Relaxed structures from a DFT study of Ga on P's site at the In core of the 30° Shockley partial in InP (F-43m)

They can include metastable forms and reference structures, such as a clean host or a free molecule. Learned potentials proposed many of the starting structures, and made any amorphous part.

The defect in the dipole's cell (GaIn288P287), relaxed in r2SCAN:
576
Lattice="22.3452 -20.4671 0.9988 21.172 20.4671 -0.9253 0 0 16.707" pbc="T T T"
P 13.006 9.784 -0.407
In 15.43 10.645 -0.293
In 29.909 10.639 -0.329
P 15.451 13.208 -0.295
P 17.898 6.387 -0.226
P 25.148 6.371 -0.174
In 20.316 7.229 -0.184
In 27.552 7.224 -0.228
P 20.284 9.784 -0.213
P 27.513 9.778 -0.246
In 22.697 10.629 -0.202
P 22.696 13.185 -0.178
In 25.101 14.033 -0.204
In 17.872 14.063 -0.203
P 22.815 2.966 -0.086
In 17.974 3.837 -0.146
In 25.22 3.814 -0.098
P 17.937 16.624 -0.135
P 25.127 16.589 -0.132
In 20.364 17.479 -0.093
In 15.865 0.443 0.04
P 13.526 -0.479 0.139
P 27.719 -0.457 0.091
P 20.544 -0.43 0.054
In 22.951 0.414 0.052
In 30.104 0.394 0.055
In 20.704 -2.982 0.176
In 13.547 -3.033 0.29
In 27.978 -3.003 0.258
P 30.528 -7.232 0.392
P 32.978 -3.729 0.37
In 11.174 -6.565 0.48
In 32.947 -6.314 0.476
P 11.225 -4.05 0.488
P 8.736 -7.285 0.62
In 6.343 -3.01 0.729
In 35.457 -2.946 0.75
P 6.394 -0.447 0.862
In 4.06 0.467 0.973
In 33.562 0.677 1.011
P 35.836 -0.433 1.133
P 42.898 -0.425 1.051
In 40.476 0.425 1.069
P 4.411 3.001 1.23
In 6.861 3.831 1.295
P 6.923 6.387 1.415
In 35.956 3.938 1.477
P 35.976 6.478 1.546
P 9.976 -0.638 1.624
In 9.361 7.203 1.615
P 11.895 2.92 1.715
In 11.794 10.671 1.66
P 33.579 3.127 1.756
In 14.305 3.826 1.846
P 14.246 6.382 1.764
In 16.669 7.233 1.848
In 31.136 7.316 1.77
P 16.651 9.791 1.807
P 31.126 9.855 1.761
In 28.825 3.833 1.91
P 21.529 6.377 1.914
P 28.761 6.392 1.863
In 23.94 7.222 1.912
P 23.904 9.778 1.886
In 19.069 10.641 1.868
In 26.312 10.625 1.851
P 19.083 13.2 1.886
P 26.303 13.181 1.872
In 21.498 14.05 1.914
P 19.191 2.976 1.965
P 26.43 2.969 2.002
In 21.604 3.822 1.992
P 21.557 16.609 1.989
In 23.968 17.471 1.977
P 31.476 -0.377 2.129
In 12.244 0.41 2.14
In 19.359 0.428 2.15
In 21.929 -16.621 2.219
P 16.955 -0.424 2.19
P 24.162 -0.444 2.158
In 26.553 0.416 2.164
P 19.519 -17.483 2.253
P 22.004 -14.06 2.319
In 24.42 -13.21 2.33
In 21.993 -6.39 2.341
P 21.926 -3.835 2.271
In 17.103 -2.977 2.3
In 24.34 -2.996 2.288
In 17.213 -13.175 2.378
P 17.204 -10.623 2.417
P 24.446 -10.649 2.366
In 19.612 -9.785 2.368
In 26.868 -9.803 2.414
P 19.581 -7.23 2.355
P 26.863 -7.241 2.387
In 14.751 -6.398 2.444
P 14.708 -3.842 2.405
P 29.257 -3.823 2.366
In 31.68 -2.918 2.404
In 29.289 -6.387 2.46
In 9.959 -3.103 2.47
P 31.727 -10.69 2.561
In 12.374 -9.809 2.567
P 12.355 -7.26 2.607
P 34.158 -7.221 2.592
In 7.531 -6.441 2.718
In 36.596 -6.403 2.794
P 7.557 -3.889 2.768
In 7.825 0.429 2.792
P 36.65 -3.843 2.858
In 39.089 -2.994 2.97
P 2.957 -0.436 3.071
In 0.562 0.436 3.104
P 39.345 -0.441 3.194
In 36.975 0.473 3.211
P 8.138 2.928 3.368
P 37.117 3.018 3.542
In 10.594 3.724 3.741
P 10.586 6.307 3.726
In 34.775 7.274 3.657
In 32.37 3.929 3.831
P 32.361 6.469 3.83
In 13.002 7.213 3.833
P 13.004 9.786 3.769
P 17.889 6.375 3.949
P 27.523 9.79 3.935
In 15.431 10.635 3.888
In 29.922 10.661 3.862
P 15.455 13.196 3.895
P 15.529 2.969 3.971
P 30.018 2.997 4.023
In 17.955 3.819 4.033
P 25.153 6.38 4.005
In 20.306 7.228 3.991
In 27.557 7.233 3.953
P 20.282 9.785 3.959
In 22.696 10.637 3.972
P 22.708 13.197 3.995
In 17.878 14.045 3.979
In 25.117 14.053 3.969
P 25.183 16.615 4.04
P 22.826 2.972 4.092
In 25.229 3.825 4.082
P 17.943 16.604 4.058
In 20.363 17.463 4.091
P 20.59 -0.434 4.231
P 27.809 -0.442 4.25
In 15.662 0.426 4.237
In 22.986 0.421 4.241
In 30.193 0.449 4.168
P 23.127 -17.474 4.305
In 25.548 -16.614 4.32
In 18.35 -16.608 4.361
P 25.627 -14.056 4.422
In 20.805 -13.198 4.414
P 23.213 -7.235 4.435
In 18.375 -6.391 4.447
P 18.317 -3.837 4.381
P 25.58 -3.837 4.39
In 20.72 -2.987 4.354
In 28.007 -2.996 4.432
P 13.222 -0.435 4.366
P 18.396 -14.047 4.457
In 28.052 -13.212 4.494
P 20.817 -10.639 4.454
P 28.089 -10.65 4.514
In 15.999 -9.796 4.519
In 23.232 -9.794 4.451
P 15.972 -7.244 4.514
In 25.635 -6.396 4.464
In 13.473 -2.985 4.471
P 13.597 -10.651 4.621
In 30.517 -9.803 4.628
P 30.527 -7.23 4.571
P 32.968 -3.753 4.554
In 11.109 -6.356 4.669
In 32.951 -6.34 4.66
P 11.055 -3.765 4.682
P 8.729 -7.254 4.804
In 6.427 -3 4.895
In 35.428 -3.003 4.946
P 6.733 -0.441 4.982
In 4.285 0.427 5.108
P 35.743 -0.446 5.277
P 42.896 -0.445 5.25
In 40.517 0.44 5.298
P 4.445 2.981 5.391
In 6.883 3.815 5.45
P 6.933 6.377 5.577
In 36.001 3.916 5.671
P 35.976 6.458 5.736
In 33.588 0.65 5.818
In 9.364 7.203 5.783
In 11.795 10.669 5.839
P 11.844 2.884 5.921
P 33.583 3.137 5.937
P 14.232 6.356 5.943
In 31.161 7.256 5.944
P 31.134 9.808 5.929
In 14.276 3.793 6.034
P 28.765 6.39 6.041
In 16.659 7.213 6.024
P 16.65 9.771 5.981
In 19.068 10.629 6.045
In 26.302 10.624 6.024
P 19.19 2.977 6.136
In 28.824 3.836 6.113
P 21.523 6.38 6.087
In 23.933 7.226 6.085
P 23.896 9.781 6.061
P 19.089 13.187 6.065
P 26.292 13.178 6.052
In 21.503 14.044 6.089
In 23.977 17.475 6.139
P 26.435 2.965 6.179
In 21.601 3.826 6.162
P 21.567 16.603 6.164
P 16.965 -0.436 6.285
P 24.209 -0.435 6.338
P 31.408 -0.437 6.322
In 19.358 0.427 6.282
In 26.621 0.413 6.342
P 19.523 -17.471 6.445
In 21.932 -16.61 6.404
P 22.003 -14.052 6.498
In 24.417 -13.197 6.508
P 24.446 -10.64 6.543
In 19.612 -9.787 6.549
P 19.583 -7.231 6.539
In 21.996 -6.389 6.52
P 14.706 -3.857 6.531
P 21.933 -3.832 6.453
In 17.098 -2.988 6.455
In 24.348 -2.99 6.463
In 17.214 -13.182 6.562
P 17.202 -10.628 6.603
In 26.869 -9.799 6.595
P 26.864 -7.238 6.565
In 14.753 -6.411 6.6
In 29.29 -6.392 6.645
P 29.259 -3.826 6.552
In 31.703 -2.996 6.628
In 12.104 0.402 6.561
P 31.728 -10.689 6.735
In 12.37 -9.824 6.702
P 12.354 -7.276 6.694
P 34.158 -7.223 6.78
In 7.519 -6.446 6.907
In 9.922 -3.1 6.91
In 36.595 -6.402 6.979
P 7.522 -3.9 6.989
P 36.644 -3.841 7.049
In 39.086 -2.999 7.151
P 3.012 -0.431 7.166
In 0.62 0.438 7.238
In 7.678 0.444 7.217
P 39.306 -0.439 7.361
In 36.924 0.459 7.447
P 8.091 2.961 7.567
P 9.931 -0.628 7.735
P 37.11 3.009 7.749
In 34.769 7.289 7.848
In 10.56 3.74 7.936
P 10.575 6.316 7.903
P 13.005 9.777 7.943
P 32.377 6.413 8.016
In 12.997 7.208 8.008
In 29.908 10.635 8.018
P 15.557 2.975 8.146
In 32.398 3.854 8.118
P 17.894 6.387 8.128
In 27.543 7.227 8.127
P 20.28 9.784 8.141
P 27.508 9.78 8.106
In 15.433 10.624 8.059
P 15.461 13.181 8.064
In 25.098 14.035 8.15
P 30.021 2.986 8.212
In 17.971 3.837 8.207
P 25.14 6.374 8.176
In 20.312 7.23 8.17
In 22.692 10.63 8.153
P 22.692 13.186 8.178
In 17.88 14.044 8.153
P 17.95 16.602 8.234
P 25.125 16.59 8.223
P 22.81 2.967 8.262
In 25.213 3.82 8.251
In 20.374 17.47 8.266
P 20.542 -0.431 8.399
P 27.865 -0.436 8.439
In 15.859 0.442 8.393
In 22.948 0.414 8.391
P 23.146 -17.473 8.474
In 25.565 -16.614 8.48
In 20.703 -2.983 8.526
P 13.522 -0.481 8.492
In 30.275 0.454 8.461
In 18.341 -16.611 8.555
P 18.395 -14.051 8.64
P 25.634 -14.057 8.588
In 20.803 -13.201 8.597
P 20.817 -10.642 8.632
In 23.231 -9.796 8.631
P 23.214 -7.238 8.611
In 18.361 -6.387 8.623
In 25.633 -6.396 8.642
P 18.295 -3.83 8.558
P 25.578 -3.837 8.563
In 13.545 -3.035 8.643
In 28 -2.993 8.617
In 28.061 -13.225 8.661
P 28.091 -10.659 8.689
In 15.984 -9.79 8.698
P 15.952 -7.234 8.694
P 13.571 -10.624 8.797
In 30.517 -9.809 8.807
P 30.529 -7.235 8.751
In 11.171 -6.567 8.834
P 11.222 -4.052 8.841
P 32.99 -3.751 8.768
In 32.952 -6.333 8.851
P 8.733 -7.289 8.97
In 6.34 -3.006 9.084
In 35.465 -2.925 9.15
P 6.394 -0.444 9.216
In 4.06 0.467 9.327
P 42.958 -0.437 9.4
In 40.56 0.43 9.445
P 35.697 -0.398 9.47
P 4.408 3 9.582
In 6.859 3.826 9.647
P 6.92 6.381 9.768
In 35.953 3.895 9.891
P 35.973 6.446 9.909
P 9.974 -0.638 9.978
In 9.358 7.193 9.967
In 11.791 10.652 10.014
P 11.893 2.919 10.068
P 14.244 6.379 10.118
In 31.148 7.285 10.088
P 31.129 9.83 10.091
P 33.593 3.004 10.192
In 14.304 3.824 10.2
P 28.759 6.393 10.207
In 16.668 7.229 10.205
P 16.649 9.785 10.166
P 23.9 9.779 10.24
In 19.068 10.636 10.226
In 26.307 10.626 10.203
P 19.083 13.193 10.248
P 26.3 13.182 10.225
P 19.188 2.975 10.317
P 26.417 2.964 10.342
In 21.601 3.822 10.343
In 28.806 3.839 10.297
P 21.524 6.377 10.267
In 23.936 7.223 10.266
In 21.497 14.047 10.273
In 23.968 17.468 10.335
P 21.558 16.604 10.352
P 16.952 -0.426 10.541
P 24.165 -0.446 10.481
In 12.243 0.409 10.494
In 19.355 0.427 10.496
In 26.56 0.409 10.468
P 19.537 -17.478 10.621
In 21.941 -16.619 10.576
P 21.925 -3.837 10.62
In 24.339 -2.997 10.635
P 31.494 -0.418 10.564
P 22.007 -14.059 10.674
In 17.205 -13.186 10.742
In 24.422 -13.212 10.683
P 24.443 -10.652 10.719
In 19.608 -9.789 10.721
P 19.579 -7.234 10.707
P 26.852 -7.25 10.74
In 21.991 -6.392 10.691
P 29.232 -3.84 10.726
In 17.102 -2.979 10.651
P 17.199 -10.631 10.772
In 26.863 -9.81 10.767
In 14.749 -6.402 10.796
In 29.276 -6.403 10.82
P 14.707 -3.845 10.757
In 9.957 -3.102 10.823
In 31.66 -2.977 10.812
P 31.722 -10.703 10.914
In 12.371 -9.815 10.919
P 12.353 -7.265 10.957
P 34.154 -7.249 10.956
In 7.528 -6.438 11.066
In 36.59 -6.418 11.142
P 7.555 -3.886 11.12
In 7.821 0.427 11.149
In 33.839 0.557 11.078
P 36.632 -3.882 11.227
In 39.063 -3.023 11.327
P 2.969 -0.439 11.43
P 39.42 -0.477 11.518
In 0.577 0.433 11.472
In 37.065 0.411 11.609
P 8.136 2.926 11.722
P 37.159 3.009 11.917
In 34.768 7.271 12.016
In 10.593 3.721 12.095
P 10.584 6.302 12.08
P 13.003 9.778 12.126
In 32.356 3.963 12.205
P 32.343 6.499 12.172
In 13 7.208 12.189
In 15.427 10.635 12.245
In 29.921 10.661 12.19
P 15.449 13.193 12.25
P 15.53 2.97 12.326
P 17.889 6.375 12.307
In 20.307 7.225 12.348
In 27.557 7.232 12.304
P 20.282 9.783 12.318
P 27.523 9.789 12.282
In 22.696 10.635 12.33
In 17.869 14.045 12.337
In 25.117 14.052 12.325
P 22.823 2.969 12.44
P 30.006 2.982 12.37
In 17.957 3.818 12.388
In 25.227 3.819 12.432
P 25.153 6.376 12.353
P 22.707 13.195 12.353
P 17.933 16.6 12.419
P 25.183 16.614 12.398
In 20.35 17.463 12.447
In 30.096 0.416 12.517
P 27.718 -0.457 12.579
P 20.587 -0.437 12.574
In 15.665 0.426 12.591
In 22.983 0.417 12.57
P 23.129 -17.478 12.664
In 18.353 -16.582 12.725
In 25.548 -16.621 12.676
P 18.316 -3.838 12.733
P 25.558 -3.849 12.741
In 20.719 -2.989 12.704
P 13.224 -0.434 12.719
P 25.621 -14.065 12.776
P 18.408 -14.028 12.817
In 20.813 -13.19 12.771
In 28.045 -13.228 12.847
P 20.816 -10.633 12.808
In 23.23 -9.795 12.805
P 23.204 -7.239 12.787
In 18.375 -6.392 12.799
In 25.623 -6.405 12.818
In 13.474 -2.985 12.824
In 27.979 -3.002 12.791
P 28.072 -10.671 12.868
In 15.997 -9.795 12.872
P 30.49 -7.275 12.927
P 15.971 -7.243 12.866
P 32.917 -3.844 12.911
P 13.596 -10.652 12.971
In 30.498 -9.835 12.983
In 11.11 -6.355 13.018
In 32.907 -6.389 13.016
P 11.055 -3.764 13.034
P 8.729 -7.254 13.146
In 35.338 -2.873 13.236
In 6.428 -3.002 13.251
P 6.732 -0.442 13.341
Ga 35.278 -0.296 13.362
In 4.283 0.424 13.472
P 42.893 -0.446 13.608
In 40.507 0.427 13.663
P 4.444 2.978 13.749
In 6.882 3.811 13.807
P 6.931 6.372 13.932
In 35.933 3.892 14.023
P 35.969 6.451 14.087
In 9.363 7.198 14.139
In 11.793 10.668 14.195
P 11.845 2.885 14.276
P 33.503 3.194 14.3
P 14.232 6.357 14.3
In 31.135 7.305 14.271
P 16.647 9.777 14.341
P 31.125 9.848 14.271
In 14.277 3.794 14.389
P 21.529 6.376 14.442
P 28.761 6.383 14.389
In 16.659 7.217 14.381
In 23.94 7.22 14.44
P 23.901 9.776 14.415
In 19.067 10.632 14.402
In 26.308 10.621 14.377
P 19.085 13.191 14.423
P 26.295 13.175 14.406
In 21.499 14.047 14.445
P 19.195 2.975 14.49
P 26.43 2.966 14.53
In 21.606 3.821 14.517
In 28.832 3.821 14.474
P 21.563 16.605 14.519
In 23.973 17.475 14.495
P 31.181 -0.465 14.633
P 16.972 -0.434 14.639
In 19.368 0.426 14.635
P 24.161 -0.445 14.684
In 26.557 0.412 14.674
P 19.526 -17.477 14.798
In 21.928 -16.616 14.761
P 21.923 -3.838 14.808
In 17.102 -2.985 14.808
In 24.336 -2.998 14.817
P 22.003 -14.057 14.853
In 17.199 -13.18 14.916
In 24.414 -13.205 14.864
P 24.438 -10.649 14.897
In 19.609 -9.787 14.903
In 26.859 -9.813 14.949
P 26.843 -7.256 14.92
P 19.578 -7.232 14.893
In 21.991 -6.393 14.874
P 14.709 -3.852 14.884
P 29.219 -3.854 14.905
In 31.646 -2.965 14.927
In 12.107 0.402 14.915
In 33.414 0.704 14.928
P 17.2 -10.625 14.957
P 12.356 -7.267 15.045
In 14.756 -6.406 14.953
In 29.265 -6.409 14.995
P 31.726 -10.697 15.089
In 12.372 -9.815 15.05
P 34.155 -7.231 15.129
In 7.524 -6.453 15.257
In 36.582 -6.365 15.315
P 7.526 -3.906 15.342
P 36.615 -3.81 15.34
In 9.924 -3.102 15.263
In 39.048 -2.974 15.491
P 2.998 -0.43 15.528
In 0.599 0.434 15.604
In 7.68 0.443 15.573
In 36.771 0.482 15.571
P 39.215 -0.412 15.683
P 8.092 2.962 15.924
P 9.934 -0.629 16.088
P 37.098 3.012 16.091
In 34.767 7.315 16.183
In 10.562 3.742 16.292
P 10.577 6.318 16.259
In 32.379 4.031 16.415
P 32.34 6.558 16.37
In 12.998 7.214 16.365
P 15.561 2.975 16.5
P 30.046 2.974 16.558
P 23.143 -17.477 16.833
In 25.563 -16.616 16.837
In 18.319 -16.61 16.891
P 25.633 -14.059 16.944
In 20.8 -13.202 16.947
P 25.56 -3.85 16.922
P 18.296 -3.826 16.913
P 18.394 -14.049 16.986
In 28.061 -13.225 17.016
P 28.091 -10.659 17.043
P 20.815 -10.643 16.986
In 15.988 -9.777 17.05
In 23.228 -9.8 16.985
P 15.955 -7.223 17.049
P 23.206 -7.244 16.967
In 18.364 -6.381 16.978
In 25.623 -6.405 16.997
P 13.576 -10.6 17.15
In 30.518 -9.806 17.157
